| compound | symmetry | method | result |
|---|---|---|---|
| lithium zinc phosphide | P63mc | r²SCAN | density 3.82 g/cm³; energy above competing phases 42 meV/atom; cohesive energy 2.76 eV/atom |
| ordered Ga0.25Al0.75 | Pm-3m | r²SCAN | density 3.88 g/cm³; energy above competing phases 57 meV/atom; cohesive energy 3.35 eV/atom; states at Fermi level 0.42 per eV per atom |
| NiErH3 | Pm-3m | r²SCAN | density 9.10 g/cm³; energy above competing phases 86 meV/atom; states at Fermi level 0.14 per eV per atom |
| ScOI | C2/m | r²SCAN+D4 | density 4.61 g/cm³; energy above competing phases -18 meV/atom |
| CsAg2TaSe4 | Ama2 | r²SCAN+rVV10 | density 5.73 g/cm³; cohesive energy 4.08 eV/atom |
| double perovskite BiYBa2O6 | - | r²SCAN | density 6.97 g/cm³; energy above competing phases 7 meV/atom; cohesive energy 5.42 eV/atom |
| AlAgCs2F6 | Fm-3m | r²SCAN | density 5.20 g/cm³; energy above competing phases -22 meV/atom; cohesive energy 4.37 eV/atom |
| Y2SbO2 | I4/mmm | PBEsol | density 5.78 g/cm³; states at Fermi level 0.13 per eV per atom |